First-principles data

Within r2SCAN, CaY$_{2}$S$_{4}$ [Pnma, no. 62] is found to have an ion-clamped dielectric constant of 5.54, a lattice contribution to the permittivity ε$_{latt}$ of 9.18, an index of refraction of 2.35, a birefringence Δn of 0.101, a below-gap reflectance of 0.163 and an electronic contribution to the polarizability of 23.9 Å³ per formula unit. Mg$_{4}$HgS$_{5}$ [R3m, no. 160] was studied in HSE06, where its ion-clamped dielectric constant equals 4.33, its index of refraction equals 2.08, its birefringence Δn equals 0.050, its below-gap reflectance equals 0.123 and its electronic contribution to the polarizability equals 29.3 Å³ per formula unit. Within r2SCAN+U and HSE06, TmCrO$_{4}$ [I4$_{1}$22, no. 98] is found to have an ion-clamped dielectric constant of 4.13, a lattice contribution to the permittivity ε$_{latt}$ of 10.1, an index of refraction of 2.03, a birefringence Δn of 0.223, a below-gap reflectance of 0.116 and an electronic contribution to the polarizability of 9.25 Å³ per formula unit. Ag$_{2}$P$_{2}$O$_{7}$ [C2/c, no. 15] was studied in r2SCAN and HSE06, where its ion-clamped dielectric constant equals 4.04, its lattice contribution to the permittivity ε$_{latt}$ equals 3.31, its index of refraction equals 2.01, its birefringence Δn equals 0.214, its below-gap reflectance equals 0.112 and its electronic contribution to the polarizability equals 17.8 Å³ per formula unit. Within HSE06, wurtzite MgSe [P63mc] is found to have an ion-clamped dielectric constant of 4.25, an index of refraction of 2.06, a birefringence Δn of 0.024, a below-gap reflectance of 0.120 and an electronic contribution to the polarizability of 6.46 Å³ per formula unit. As measured, MgSe (rock salt, Fm-3m) has a refractive index of 2.44 (at 589 nm). As measured, MgSe (rock-salt, Fm-3m) has an electronic permittivity of 5.95. Na5Nd4Ge4O16F [I-4] was studied in HSE06, where its ion-clamped dielectric constant equals 3.06, its index of refraction equals 1.75, its birefringence Δn equals 0.023, its below-gap reflectance equals 0.074 and its electronic contribution to the polarizability equals 40.1 Å³ per formula unit. Within r2SCAN and r2SCAN+rVV10, CsBaPS$_{4}$ [Pnma, no. 62] is found to have an ion-clamped dielectric constant of 4.02, a lattice contribution to the permittivity ε$_{latt}$ of 4.73, an index of refraction of 2.00, a birefringence Δn of 0.042, a below-gap reflectance of 0.112 and an electronic contribution to the polarizability of 23.7 Å³ per formula unit. AgIO$_{4}$ [I4$_{1}$/a, no. 88] was studied in HSE06, where its ion-clamped dielectric constant equals 4.03, its index of refraction equals 2.01, its birefringence Δn equals 0.007, its below-gap reflectance equals 0.112 and its electronic contribution to the polarizability equals 10.2 Å³ per formula unit. Al$_{2}$VCl$_{8}$ [C2/c, no. 15] was studied in HSE06, where its ion-clamped dielectric constant equals 2.72, its index of refraction equals 1.65, its birefringence Δn equals 0.070, its below-gap reflectance equals 0.060 and its electronic contribution to the polarizability equals 24.0 Å³ per formula unit. Within HSE06, BaTeO$_{4}$ [P2$_{1}$/c, no. 14] is found to have an ion-clamped dielectric constant of 3.08, an index of refraction of 1.75, a birefringence Δn of 0.082, a below-gap reflectance of 0.075 and an electronic contribution to the polarizability of 9.94 Å³ per formula unit. Within r2SCAN, Ti2NiRuSb2 [I-42d] is found to have an ion-clamped dielectric constant of 19.7, a lattice contribution to the permittivity ε$_{latt}$ of 9.60, an index of refraction of 4.44, a birefringence Δn of 0.020, a below-gap reflectance of 0.400 and an electronic contribution to the polarizability of 22.4 Å³ per formula unit. 6H-perovskite Ba$_{3}$ZnSb$_{2}$O$_{9}$ was studied in HSE06, where its ion-clamped dielectric constant equals 3.78, its index of refraction equals 1.94, its birefringence Δn equals 0.032, its below-gap reflectance equals 0.103 and its electronic contribution to the polarizability equals 24.8 Å³ per formula unit. Within HSE06, Ag$_{6}$SiO$_{4}$(SeO$_{4}$) [I4$_{1}$/amd, no. 141] is found to have an ion-clamped dielectric constant of 4.33, an index of refraction of 2.08, a birefringence Δn of 0.018, a below-gap reflectance of 0.123 and an electronic contribution to the polarizability of 28.1 Å³ per formula unit. Within r2SCAN, Ca2BiAlO6 [P21/c] is found to have an ion-clamped dielectric constant of 4.38, a lattice contribution to the permittivity ε$_{latt}$ of 12.3, an index of refraction of 2.09, a birefringence Δn of 0.019, a below-gap reflectance of 0.125 and an electronic contribution to the polarizability of 14.8 Å³ per formula unit. CaAg$_{2}$SnSe$_{4}$ [I222, no. 23] was studied in r2SCAN and r2SCAN+rVV10, where its ion-clamped dielectric constant equals 7.57, its lattice contribution to the permittivity ε$_{latt}$ equals 7.65, its index of refraction equals 2.75, its birefringence Δn equals 0.391, its below-gap reflectance equals 0.218 and its electronic contribution to the polarizability equals 34.0 Å³ per formula unit. Within HSE06, BaAgF$_{4}$ [I4/mcm, no. 140] is found to have an ion-clamped dielectric constant of 2.51, an index of refraction of 1.58, a birefringence Δn of 0.066, a below-gap reflectance of 0.051 and an electronic contribution to the polarizability of 8.47 Å³ per formula unit. BaAg$_{4}$Cu$_{3}$F$_{12}$ [Im$\bar{3}$, no. 204] was studied in r2SCAN and HSE06 (remark: has imaginary modes), where its ion-clamped dielectric constant equals 2.63, its index of refraction equals 1.62, its birefringence Δn equals 0.000, its below-gap reflectance equals 0.056, its electronic contribution to the polarizability equals 25.1 Å³ per formula unit and its highest polar longitudinal optical phonon frequency equals 515 cm^-1. Within r2SCAN, Ba6SnNb4O18 [R-3m] is found to have an ion-clamped dielectric constant of 4.51, a lattice contribution to the permittivity ε$_{latt}$ of 26.7, an index of refraction of 2.12, a birefringence Δn of 0.102, a below-gap reflectance of 0.130 and an electronic contribution to the polarizability of 53.6 Å³ per formula unit. BaCN$_{2}$ [R$\bar{3}$m, no. 166] was studied in HSE06, where its ion-clamped dielectric constant equals 3.01, its index of refraction equals 1.74, its birefringence Δn equals 0.388, its below-gap reflectance equals 0.072 and its electronic contribution to the polarizability equals 7.85 Å³ per formula unit. Within r2SCAN, Al$_{2}$Mo$_{3}$O$_{12}$ [Pbcn, no. 60] is found to have an ion-clamped dielectric constant of 3.04, a lattice contribution to the permittivity ε$_{latt}$ of 3.55, an index of refraction of 1.74, a birefringence Δn of 0.021, a below-gap reflectance of 0.073 and an electronic contribution to the polarizability of 25.0 Å³ per formula unit. Within HSE06, ZnTeO4 [Pnc2] is found to have an ion-clamped dielectric constant of 4.13, an index of refraction of 2.03, a birefringence Δn of 0.053, a below-gap reflectance of 0.116 and an electronic contribution to the polarizability of 8.07 Å³ per formula unit. Within r2SCAN, BaAgCuS2 [Cmme] is found to have an ion-clamped dielectric constant of 6.74, a lattice contribution to the permittivity ε$_{latt}$ of 12.7, an index of refraction of 2.60, a birefringence Δn of 0.126, a below-gap reflectance of 0.197 and an electronic contribution to the polarizability of 17.3 Å³ per formula unit. Within r2SCAN, NaTm(SO4)2 [P21/m] is found to have an ion-clamped dielectric constant of 2.59, a lattice contribution to the permittivity ε$_{latt}$ of 4.58, an index of refraction of 1.61, a birefringence Δn of 0.061, a below-gap reflectance of 0.054 and an electronic contribution to the polarizability of 12.3 Å³ per formula unit. Zr$_{3}$SnO$_{4}$F$_{6}$ [Fm$\bar{3}$m, no. 225] was studied in r2SCAN (remark: has imaginary modes), where its ion-clamped dielectric constant equals 4.22, its index of refraction equals 2.05, its birefringence Δn equals 0.000, its below-gap reflectance equals 0.119, its electronic contribution to the polarizability equals 20.1 Å³ per formula unit and its highest polar longitudinal optical phonon frequency equals 638 cm^-1. Within HSE06, AlVO$_{4}$ [P6$_{3}$mc, no. 186] is found to have an ion-clamped dielectric constant of 2.36, an index of refraction of 1.54, a birefringence Δn of 0.003, a below-gap reflectance of 0.045 and an electronic contribution to the polarizability of 9.36 Å³ per formula unit. Sr2B2O5 [P-1] was studied in r2SCAN, where its ion-clamped dielectric constant equals 2.69, its lattice contribution to the permittivity ε$_{latt}$ equals 4.28, its index of refraction equals 1.64, its birefringence Δn equals 0.086, its below-gap reflectance equals 0.059 and its electronic contribution to the polarizability equals 10.8 Å³ per formula unit. Ba$_{2}$HfZrN$_{4}$ [P4mm, no. 99] was studied in r2SCAN, where its ion-clamped dielectric constant equals 6.63, its lattice contribution to the permittivity ε$_{latt}$ equals 22.0, its index of refraction equals 2.57, its birefringence Δn equals 0.037, its below-gap reflectance equals 0.194 and its electronic contribution to the polarizability equals 22.5 Å³ per formula unit. La$_{3}$As$_{2}$O$_{7}$Cl [P4$_{2}$/mnm, no. 136] was studied in r2SCAN (remark: has imaginary modes), where its ion-clamped dielectric constant equals 3.62, its index of refraction equals 1.90, its birefringence Δn equals 0.016, its below-gap reflectance equals 0.097, its electronic contribution to the polarizability equals 26.5 Å³ per formula unit and its highest polar longitudinal optical phonon frequency equals 779 cm^-1. PbZrO$_{3}$ [Imma, no. 74] was studied in r2SCAN (remark: has imaginary modes), where its ion-clamped dielectric constant equals 5.92, its index of refraction equals 2.43, its birefringence Δn equals 0.019, its below-gap reflectance equals 0.174, its electronic contribution to the polarizability equals 10.5 Å³ per formula unit and its highest polar longitudinal optical phonon frequency equals 646 cm^-1. Measurements on PbZrO3 (Pbam) find an electronic permittivity of 4.8 and a refractive index of 2.16 (at 589 nm, least principal value). SrHgO$_{2}$ [R$\bar{3}$m, no. 166] was studied in r2SCAN, where its ion-clamped dielectric constant equals 3.55, its lattice contribution to the permittivity ε$_{latt}$ equals 3.32, its index of refraction equals 1.88, its birefringence Δn equals 0.274, its below-gap reflectance equals 0.094 and its electronic contribution to the polarizability equals 8.86 Å³ per formula unit. Within r2SCAN, Rb$_{3}$ScF$_{6}$ [Fm$\bar{3}$m, no. 225] (remark: has imaginary modes) is found to have an ion-clamped dielectric constant of 2.04, an index of refraction of 1.43, a birefringence Δn of 0.000, a below-gap reflectance of 0.031, an electronic contribution to the polarizability of 12.1 Å³ per formula unit and a highest polar longitudinal optical phonon frequency of 557 cm^-1. Within r2SCAN and r2SCAN+rVV10, NaBr·2H$_{2}$O [P2$_{1}$/c, no. 14] is found to have an ion-clamped dielectric constant of 2.36, a lattice contribution to the permittivity ε$_{latt}$ of 2.45, an index of refraction of 1.54, a birefringence Δn of 0.020, a below-gap reflectance of 0.045 and an electronic contribution to the polarizability of 7.52 Å³ per formula unit. When NaBr·2H2O (P21/c) is measured, the refractive index is 1.5252 (at 589 nm, greatest principal value).